- gaseous Sn(CF3), name: (trifluoromethyl)tin: ωB97M-V//ωB97X-D3(BJ) Sn(5p) character of the attached electron's orbital at the anion's equilibrium geometry 96 %, r_rms (added-electron orbital, anion at its optimized geometry) 2.0 Å
- gaseous SnMe2(vinyl), name: dimethyl(vinyl)tin: ωB97M-V//ωB97X-D3(BJ) Sn(5p) character of the attached electron's orbital at the anion's equilibrium geometry 53 %, Sn(5s) character of the attached electron's orbital at the anion's equilibrium geometry 23 %, C(2p) character of the attached electron's orbital at the anion's equilibrium geometry 13 %, H(1s) character of the attached electron's orbital at the anion's equilibrium geometry 6 %, r_rms (added-electron orbital, anion at its optimized geometry) 2.1 Å
- gaseous SnMe3I, name: iodotrimethyltin: ωB97M-V//ωB97X-D3(BJ) Sn(5p) character of the attached electron's orbital at the anion's equilibrium geometry 34 %, I(5p) character of the attached electron's orbital at the anion's equilibrium geometry 22 %, Sn(5s) character of the attached electron's orbital at the anion's equilibrium geometry 20 %, C(2p) character of the attached electron's orbital at the anion's equilibrium geometry 12 %, r_rms (added-electron orbital, anion at its optimized geometry) 2.5 Å
- gaseous SnF, name: tin monofluoride: ωB97M-V//ωB97X-D3(BJ) Sn(5p) character of the attached electron's orbital at the anion's equilibrium geometry 95 %, r_rms (added-electron orbital, anion at its optimized geometry) 2.2 Å
- gaseous SnF(NH2)3, name: triamidofluorotin: ωB97M-V//ωB97X-D3(BJ) Sn(5p) character of the attached electron's orbital at the anion's equilibrium geometry 28 %, N(2p) character of the attached electron's orbital at the anion's equilibrium geometry 27 %, Sn(5s) character of the attached electron's orbital at the anion's equilibrium geometry 26 %, F(2p) character of the attached electron's orbital at the anion's equilibrium geometry 7 %, excess-electron orbital weight outside the occupied free-atom shells (relaxed anion) 6 %, r_rms (added-electron orbital, anion at its optimized geometry) 2.1 Å
- gaseous Sn(OH), name: hydroxotin: ωB97M-V//ωB97X-D3(BJ) Sn(5p) character of the attached electron's orbital at the anion's equilibrium geometry 92 %, O(2p) character of the attached electron's orbital at the anion's equilibrium geometry 6 %, r_rms (added-electron orbital, anion at its optimized geometry) 2.2 Å
- gaseous SnHBr, name: bromohydridotin: ωB97M-V//ωB97X-D3(BJ) Sn(5p) character of the attached electron's orbital at the anion's equilibrium geometry 93 %, Br(4p) character of the attached electron's orbital at the anion's equilibrium geometry 6 %, r_rms (added-electron orbital, anion at its optimized geometry) 2.1 Å
- gaseous Sn(OEt), name: ethoxotin: ωB97M-V//ωB97X-D3(BJ) Sn(5p) character of the attached electron's orbital at the anion's equilibrium geometry 93 %, O(2p) character of the attached electron's orbital at the anion's equilibrium geometry 5 %, r_rms (added-electron orbital, anion at its optimized geometry) 2.2 Å
- gaseous Sn(nBu)Cl2, name: butyldichlorotin: ωB97M-V//ωB97X-D3(BJ) Sn(5p) character of the attached electron's orbital at the anion's equilibrium geometry 34 %, C(2p) character of the attached electron's orbital at the anion's equilibrium geometry 22 %, Sn(5s) character of the attached electron's orbital at the anion's equilibrium geometry 21 %, Cl(3p) character of the attached electron's orbital at the anion's equilibrium geometry 14 %, r_rms (added-electron orbital, anion at its optimized geometry) 2.2 Å
- gaseous SnMe3(dmae), name: (2-dimethylaminoethoxo)trimethyltin: ωB97M-V//ωB97X-D3(BJ) (remark: the ion is at best metastable) Sn(5p) character of the attached electron's orbital at the anion's equilibrium geometry 40 %, Sn(5s) character of the attached electron's orbital at the anion's equilibrium geometry 19 %, C(2p) character of the attached electron's orbital at the anion's equilibrium geometry 14 %, O(2p) character of the attached electron's orbital at the anion's equilibrium geometry 11 %, H(1s) character of the attached electron's orbital at the anion's equilibrium geometry 5 %, C(2s) character of the attached electron's orbital at the anion's equilibrium geometry 4 %
- gaseous SnH3F, name: fluorotrihydridotin: ωB97M-V//ωB97X-D3(BJ) Sn(5p) character of the attached electron's orbital at the anion's equilibrium geometry 51 %, Sn(5s) character of the attached electron's orbital at the anion's equilibrium geometry 18 %, H(1s) character of the attached electron's orbital at the anion's equilibrium geometry 16 %, F(2p) character of the attached electron's orbital at the anion's equilibrium geometry 10 %, r_rms (added-electron orbital, anion at its optimized geometry) 2.0 Å
- gaseous Sn(SH)2, name: bis(sulfanyl)tin: ωB97M-V//ωB97X-D3(BJ) Sn(5p) character of the attached electron's orbital at the anion's equilibrium geometry 87 %, S(3p) character of the attached electron's orbital at the anion's equilibrium geometry 9 %, r_rms (added-electron orbital, anion at its optimized geometry) 2.1 Å
- gaseous Sn(vinyl), name: vinyltin: ωB97M-V//ωB97X-D3(BJ) Sn(5p) character of the attached electron's orbital at the anion's equilibrium geometry 91 %, C(2p) character of the attached electron's orbital at the anion's equilibrium geometry 9 %, r_rms (added-electron orbital, anion at its optimized geometry) 2.2 Å
- gaseous SnHI, name: hydridoiodotin: ωB97M-V//ωB97X-D3(BJ) Sn(5p) character of the attached electron's orbital at the anion's equilibrium geometry 92 %, I(5p) character of the attached electron's orbital at the anion's equilibrium geometry 6 %, r_rms (added-electron orbital, anion at its optimized geometry) 2.1 Å
- gaseous SnH(CF3), name: hydrido(trifluoromethyl)tin: ωB97M-V//ωB97X-D3(BJ) Sn(5p) character of the attached electron's orbital at the anion's equilibrium geometry 96 %, r_rms (added-electron orbital, anion at its optimized geometry) 2.0 Å
- gaseous SnH(vinyl), name: hydrido(vinyl)tin: ωB97M-V//ωB97X-D3(BJ) Sn(5p) character of the attached electron's orbital at the anion's equilibrium geometry 91 %, C(2p) character of the attached electron's orbital at the anion's equilibrium geometry 9 %, r_rms (added-electron orbital, anion at its optimized geometry) 2.3 Å